Calculations on the reaction O-Co(EtCp)* + H2O → O-Co(OH)* + EtCpH (co-reactant's ligand exchange; following O-H* + Co(EtCp)2 → O-Co(EtCp)* + EtCpH; the grafted Co is bonded to one O and one OH of the surface) on α-cristobalite SiO2(101) with 4.9 single silanols per nm² (1.63 nm² cell) with RPBE//r²SCAN+rVV10 (remark: r2SCAN+rVV10 missed its lab check on barriers; a spin crossing wasn't calculated) yield an apparent activation energy (TS relative to the separated reactants) of 0.52 eV and an activation energy of the reverse reaction starting from the adsorbed products of 0.68 eV.
With r²SCAN+rVV10//rev-vdW-DF2, we obtain for an AlCl overlayer on the Al/Cu-terminated θ-CuAl2(101) surface (surface cell area 1.41 nm²) (remark: not checked against measurements; lies above a mixture of thinner and denser layers in rev-vdW-DF2) an E_ads per adsorbate at 2.8 nm⁻² (average, negative = bound) of -2.43 eV.
With RPBE//rev-vdW-DF2, we obtain for MoCp2Cl2 adsorbed on Mo(110) precovered with 6.8 Cl per nm² (surface cell area 1.75 nm²) (remark: the same calculation in rev-vdW-DF2 missed its lab check on clean surfaces; an adsorbed state may be short-lived; it may split as it lands; it binds differently on the clean surface) an adsorption energy difference from the bare surface (positive if weaker) of 1.59 eV.
With PBEsol, we obtain for an ordered alloy formed by replacing 1 out of every 16 Ru atoms with W in Ru [P63/mmc, no. 194] (charge-neutral Ru15W cell with P-6m2 symmetry, under [0001] uniaxial tensile stress, remaining stresses zero) (remark: not checked against measurements; earlier instabilities weren't tested; the pure host has one before its peak; too small to tell from the k-mesh's error) a relative change in ideal tensile strength (ITS) compared with the undoped material of -0.6 %.
Calculations on Pd_Y in Y3Al5O12 garnet (dopant-favourable growth limit, (Δμ_Pd, Δμ_Y) = (-0.09, -8.43) eV with respect to the elements) with r²SCAN with HSE06 band edges (remark: an unsure finite-size correction; not checked against measurements) yield a formation energy in the +3 charge state with the Fermi level at the valence band maximum of 0.16 eV and a formation energy in the -3 charge state with the Fermi level at the valence band maximum of 14.98 eV.
Calculations on the gas-phase dissociation Zr(vinyl)(NMe2)3⁺ (rearranged) → Zr(vinyl)(NMe2)2⁺ + NMe2 with ωB97M-V//ωB97X-D3(BJ) (remark: not checked against measurements) yield an energy change on dissociation at 0 K of 2.16 eV.
Calculations on an O atom (bonded to S and Zn of the surface; O-surface S 1.65 Å, O-surface Zn 1.99 Å) of reacted O3 (split into 3 × O (on S and Zn)) on bare zinc-blende ZnS(110) (areal coverage of 0.82 per square nanometer) with r²SCAN+rVV10 (remark: other products may be lower) yield a height z (z = 0 at the top heavy atom of the adsorbate-free surface) of -0.5 Å.
Calculations on the band of the rock of CH3 bonded to N (the 3rd highest in wavenumber of 3 such; 2 modes per cell) at the reacting site before the step O-H* + O-SiMe2(NMe2)* → (O)2SiMe2* + HNMe2 (earlier: SiMe2(NMe2)2 binds at O-H and loses NMe2 as HNMe2) on surface-hydroxylated α-Al2O3(0001) with bridge-bonded OH at an areal density of 15.3 nm⁻² (cell area 1.4 nm²) with r²SCAN+rVV10 (remark: such values missed their lab check in r2SCAN+rVV10) yield a harmonic frequency ω of the band's lowest-frequency mode of 1084 cm^-1 and a harmonic wave number of the uppermost mode in the band of 1113 cm^-1.
With HSE06, we obtain for Lu on Hf's site next to Sc on Hf's site in monoclinic HfO2 [P21/c] (in its lowest form at each charge) (remark: not checked against measurements) a lowest eigenvalue of the elastic dipole tensor in charge state 0 (positive for lattice expansion) of 5.1 eV, an intermediate principal elastic dipole component, charge 0 (sign convention: positive = expansive) of 9.4 eV and an elastic dipole tensor, max. principal value (q = 0, > 0 for expansion) of 15.5 eV.
With PBEsol, we obtain for a single Sb adatom at a close-packed step on vicinal Pt(100) (remark: the same calculation in r2SCAN+rVV10 missed its lab check on barriers) a terrace migration energy for hopping, upper terrace of 1.204 eV, a migration barrier along the step bottom, by hopping of 0.640 eV, an activation energy for hopping down over the step edge, starting at the upper edge of 1.288 eV, an EES (hopping), descent saddle relative to terrace saddle of 0.176 eV, a step-down diffusion barrier via atomic exchange, relative to the upper-edge site of 1.446 eV and an Ehrlich-Schwoebel (ES) barrier, exchange mechanism, as descent saddle minus terrace saddle of 0.333 eV.
Calculations on polar orthorhombic (Pca21) ZrO2 with Nd on 6.25% of the cation sites and compensating vacancies on 1.56% of the O sites ((001) film at 0% biaxial strain, one quasi-random Zr30Nd2O63 cell) with r²SCAN+rVV10 (remark: not checked against measurements) yield a lattice constant a of 5.295 Å, a unit-cell dimension along the b axis of 5.083 Å and a c-axis lattice constant of 5.122 Å.
Calculations on the gas-phase adduct of Ti(OH)Cl3 with H2O preceding protonolysis to Ti(OH)2Cl2 and HCl (total electron spin 0) with ωB97M-V//ωB97X-D3(BJ) (remark: not checked against measurements) yield an enthalpy minus the summed enthalpies of the isolated reactants, all at 298 K of -35.3 kJ/mol.
Calculations on Ge_Zn in cubic ZnTe [F-43m, no. 216] (N_defect = 1E+20 cm-3, zero defect charge) with r²SCAN + T-matrix and Boltzmann transport (remark: this method missed its lab check) yield a LTC at 300 K with the defect modelled solely by its mass difference ΔM of 18.0 W m-1 K-1 and a κL (300 K, defect IFC perturbation only) of 7.40 W m-1 K-1.
Calculations on an O atom (neighbours Ga at 1.91 Å (which has 4 O), Ga at 1.92 Å (4 O), In at 2.24 Å (6 O), In at 2.26 Å (6 O)) in amorphous In-Ga mixed oxide with a molar In-to-Ga ratio of 2:1 (pristine, quenched model 1, 1 eV broadening, energies calibrated against the measured ZnO peak) with LAK with a full core hole on r²SCAN geometries (remark: such values missed their lab check; a learned potential made the glass) yield an oxygen K-edge photoabsorption onset (defined by σ reaching 0.25 Mb) of 532.85 eV, an O K-edge XAS centroid (528–548 eV) of 538.54 eV, an O K-edge XAS peak position (1st of 2 peaks) of 534.3 eV and an absorption peak position E_peak at the O K edge (peak 2 of 2) of 545.8 eV.
Calculations on a surface Rh atom (bonded to 9 Rh, and to W of the adsorbate; 0.2 Å above the adsorbate-free surface's top heavy atom) beside intact adsorbed WCl6 on uncovered (111) face of rhodium (areal coverage of 1.01 per square nanometer) with PBEsol ΔSCF on r²SCAN+rVV10 geometries (remark: its lab check passed, but had no case like this; at best metastable, as a reacted form is lower) yield a Rh 3d5/2 BE (vs. EF, one-point calibration to experiment) of 306.86 eV and a ΔBE(Rh 3d5/2) vs. the substrate peak of -0.36 eV.
Calculations on V_O-La_Hf in ordered Hf0.5Zr0.5O2 [Pc, no. 7] (polar orthorhombic phase, Hf and Zr in alternate (001) planes, charge -2, spin 1/2, on the O site with 2 Hf and 1 Zr at a mean 2.11 Å, about C1 symmetry, nucleus: Zr with 7 O at 2.04 to 2.33 Å, 6.19 Å from the atom with the most spin) with r²SCAN on HSE06 geometries (remark: not checked against measurements) yield a quadrupolar coupling constant of ⁹¹Zr of 36.0 MHz.